Calculated properties

With ωB97X-D3(BJ), we obtain for the gas-phase protolysis Ga(CH3)I2 + HI → GaI3 + CH4 a r(Ga–C) of the reacting bond in the first reactant of 1.95 angstrom, a MBO(Ga–C) for the reacting bond in the first reactant of 1.09, a Hirshfeld charge of Ga in the first reactant of 0.40 e, a length of the reacting H–I bond in the second reactant of 1.61 angstrom and a MBO of the reacting H–I bond in reactant 2 of 0.99.

With ωB97X-D3(BJ), we obtain for an intermediate of the gas-phase ligand exchange GaH(CH3)2 + AlH3 → GaH2(CH3) + AlH2(CH3) (singlet, with both the old and the new bonds) a length of the Ga–C bond that is cleaved in the reaction of 2.20 angstrom, a Mayer bond index of the Ga-C bond that the reaction cleaves of 0.50, a length of the Al–H bond that is cleaved in the reaction of 1.73 angstrom, a Mayer bond index of the Al-H bond that the reaction cleaves of 0.46, a Ga-H internuclear distance for the bond formed in going from reactants to products of 1.73 angstrom and a Mayer bond order of the Ga–H bond formed in the reaction of 0.45.